Simulation summary

With PBEsol on HSE06 geometries, we obtain for Si on Hf's site next to Sr on Hf's site in monoclinic HfO2 (P21/c) (charge -1, spin 1/2, about C1 symmetry, nucleus: Sr with 7 O at 2.27 to 2.61 Å, part of the defect, 4.41 Å from the atom with the most spin) (remark: this charge is never the stable one) a site spin magnetisation (Voronoi-cell integration) of 0.006 electrons. With r²SCAN on HSE06 geometries, we obtain for a boron–boron defect pair (B_C–B_C) in 3C-silicon carbide (F-43m) (3C polytype, charge -1, spin 1/2, about C2v symmetry, nucleus: Si with 3 C at 1.89 to 1.90 Å and 1 B at 1.92 Å, 1.92 Å from the atom with the most spin, mean of 4 alike) a site spin magnetisation (Voronoi-cell integration) of 0.000 electrons.